First-principles data

PBEsol run on AuBe2 (space group Fd-3m, #227) finished: average volume per atom = 11 Å3/atom
r²SCAN run on orthorhombic WO3 (space group Pbcn, #60), uniaxial strain ε = +1% along [100] finished: min. optical phonon freq. at Γ (imag. as negative) = -39.82 cm-1
LDA run on Te2Se (space group P63mc, #186), P = 3 GPa finished: average volume per atom = 27 Å3/atom
SevenNet-0 (machine-learned potential) run on AgScBaS2Te (space group Cmcm, #63) finished: ΔH_f = -1.3 eV per atom